{"compound": "Co5NbTa2Ti2", "space_group": "P4/mmm", "system": "+1.5% (110) biaxial strain", "method": "vdW-DF", "calculated energy band gap [eV]": 0.00}
{"compound": "CoO2Zn", "space_group": "R-3m", "system": "initial space group R-3m", "method": "PW91", "remark": "not the ground state", "DOS near EF (about ±0.2 eV) [states/eV per atom]": 0.722, "Fermi-surface average of vF [10⁵ m/s]": 1.221, "spin polarisation near the Fermi level [%]": -99.85, "largest single-site spin moment (m_max) [μ_B]": 2.548}
{"compound": "Se", "space_group": "Pbam", "method": "r²SCAN+D3(BJ)", "theoretical density [g/cm3]": 5.345, "mean NN distance [angstrom]": 2.332, "lattice parameter a [angstrom]": 4.400, "lattice constant b [angstrom]": 7.998, "length of lattice vector c [angstrom]": 2.789, "shortest Se nearest-neighbor distance [angstrom]": 2.332, "experimental value": "Se (gray (metallic), hexagonal, P3121): density = 4.81 g/cm³ (293 K)"}
{"compound": "Co16HfLa2", "space_group": "R3m", "method": "PBE", "volume per atom [Å3/atom]": 13.5}
{"compound": "AuLi2", "space_group": "I4/mcm", "method": "PBE+D3(BJ)", "DOS near EF (about ±0.2 eV) [states/eV per atom]": 0.292}
{"compound": "Cd2N4WZn", "space_group": "Pc", "system": "-1.5% (001) biaxial strain", "method": "r2SCAN", "lattice parameter a [angstrom]": 5.528, "lattice constant b [angstrom]": 5.795, "length of lattice vector c [angstrom]": 8.924, "theoretical density [g/cm3]": 7.811, "mean NN distance [angstrom]": 1.986, "shortest W–neighbor distance in the first coordination shell [angstrom]": 1.862}
{"compound": "SiTiN2F2", "space_group": "Cmmm", "method": "LDA", "remark": "doubtful; without LO-TO splitting", "highest phonon wavenumber at q = 0 (without LO–TO splitting) [cm^-1]": 883}
{"compound": "GeSiW", "space_group": "I4mm", "system": "-3% (001) biaxial strain", "method": "PBEsol", "volume per atom [Å3/atom]": 13.5}
{"compound": "B2InP3", "space_group": "R3", "method": "PBEsol", "electron effective mass [m0]": 0.37}
{"compound": "SnSi5C6", "space_group": "P3m1", "method": "LAK", "remark": "doubtful: it includes the strain energy of another functional's geometry", "formation enthalpy [eV/atom]": 0.00}
{"compound": "Al2CoTa", "space_group": "I-4m2", "method": "MACE-MPA-0 (machine-learned potential)", "formation enthalpy [eV/atom]": -0.19}
{"compound": "BClCu4N2", "space_group": "P4/mmm", "method": "PET-OMAD-S (machine-learned potential)", "remark": "without LO-TO splitting", "highest phonon wavenumber at q = 0 (without LO–TO splitting) [cm^-1]": 1410}
{"compound": "Ba3O9TiZr2", "space_group": "P4/mmm", "system": "+0.5% [110] uniaxial strain", "method": "rigid-ion Morse (force field)", "strain energy [meV atom⁻¹]": 0.269, "applied uniaxial stress (σ > 0 for tension) [GPa]": 1.215}
{"compound": "CoAg", "space_group": "Pm-3m", "method": "WC", "magnetization M [μB/atom]": 0.81}
{"compound": "C4Hf3Ta3", "space_group": "P3m1", "method": "r2SCAN", "theoretical density [g/cm3]": 13.18, "mean NN distance [angstrom]": 2.199, "lattice parameter a [angstrom]": 3.224, "length of lattice vector c [angstrom]": 15.77, "mean distance between the Ta site and its first-shell neighbors [angstrom]": 2.213}
{"compound": "Al2C3Hf5", "space_group": "R-3m", "method": "PET-OMAD-S (machine-learned potential)", "lowest optical phonon frequency at Γ (imaginary shown as negative) [cm^-1]": 44.82}
{"compound": "Si2TaTi", "space_group": "Cmmm", "system": "+1.6% (010) biaxial strain", "method": "r2SCAN", "calculated energy band gap [eV]": 0.00}
{"compound": "SrBi2O6", "space_group": "P-31m", "system": "+3% uniaxial strain along [0001], other dimensions held", "method": "BLYP", "lowest optical phonon frequency at Γ (imaginary shown as negative) [cm^-1]": 71.91}
{"compound": "AgI6LuRb2", "space_group": "Fm-3m", "method": "PET-OMAD-S+D3(BJ) (machine-learned potential)", "G_VRH [GPa]": 5.56, "VRH-averaged elastic modulus E [GPa]": 15.47, "elastic stiffness constant C11 [GPa]": 35.96, "elastic stiffness constant C12 [GPa]": 17.56, "elastic stiffness constant C44 [GPa]": 3.92}
{"compound": "Cd2Ga3InO8", "space_group": "R-3m", "system": "-1.2% (0001) biaxial strain", "method": "HSE06@PBE", "calculated direct band gap [eV]": 2.973}
{"compound": "HgPbS2", "space_group": "I4/mcm", "method": "PBE", "calculated energy band gap [eV]": 0.26}
{"compound": "α-Co", "system": "-4.5% biaxial strain in (0001), no Poisson relaxation", "method": "MEAM (force field)", "lowest optical phonon frequency at Γ (imaginary shown as negative) [cm^-1]": 160.9}
{"compound": "Se6TaTi2", "space_group": "C2/m", "method": "PET-OMAD-S (machine-learned potential)", "remark": "doubtful: it includes the strain energy of another functional's geometry", "formation enthalpy [eV/atom]": -1.04}
{"compound": "Mn6GaSn", "space_group": "P-6m2", "system": "+1.6% uniaxial strain along [0001], other dimensions held", "method": "PBEsol", "mean NN distance [angstrom]": 2.481, "shortest Ga–neighbor distance in the first coordination shell [angstrom]": 2.621, "d_max from Ga to its first coordination shell [angstrom]": 2.631}
{"compound": "ilmenite-type GeMgO3", "space_group": "R-3", "method": "rigid-ion Morse (force field)", "energy per atom referenced to the C2/c structure [meV atom⁻¹]": -33.80}
{"compound": "Si2TaZr", "space_group": "Pmmm", "method": "PBE", "formation enthalpy [eV/atom]": -0.36}
{"compound": "O6Pb2TiZr", "space_group": "P4mm", "method": "GW (G₀W₀@PBE)", "calculated direct band gap [eV]": 3.272}
{"compound": "YbC6", "space_group": "P63/mmc", "method": "PBEsol", "remark": "doubtful", "DOS near EF (about ±0.4 eV) [states/eV per atom]": 0.333}
{"compound": "IPZr", "system": "ultrathin sheet, +3% in-plane biaxial strain", "method": "LDA", "direction-averaged hole mass mh (harmonic mean) [m0]": 0.352, "strain energy [meV atom⁻¹]": 15.69, "avg. in-plane σ2D (tension > 0) [N/m]": 1.883}
{"compound": "InLi7O4", "space_group": "Pmmm", "method": "MACE-MPA-0 (machine-learned potential)", "bulk modulus [GPa]": 56}
{"compound": "1T-Se2Sn", "space_group": "P-3m1", "system": "[1-100], [11-20] shear strain component = +4.5%", "method": "MACE-MPA-0+D3(BJ) (machine-learned potential)", "strain energy [meV atom⁻¹]": 4.906, "shear stress [GPa]": 1.356}
{"compound": "MoRuSi", "space_group": "F-43m", "method": "optB88-vdW", "DOS near EF (about ±0.2 eV) [states/eV per atom]": 0.174, "Fermi-surface average of vF [10⁵ m/s]": 3.494}